First-principles data

Q: What does HSE06 on r2SCAN geometries give for a Zn atom (bonded to 4 O; to 5 O without the defect; 3.88 Å from the defect) at an O vacancy (charge +2; the missing O was bonded to 1 In, 1 Ga and 1 Zn; nearest metals In at 2.2 Å, Ga at 2.4 Å, Zn at 2.7 Å, Zn at 2.8 Å and In at 3.2 Å) in InGaZnO4 in the amorphous state (remark: such values missed their lab check; a learned potential made the glass)?
A: The ⁶⁷Zn quadrupole coupling constant (C_Q) is 31.8 MHz.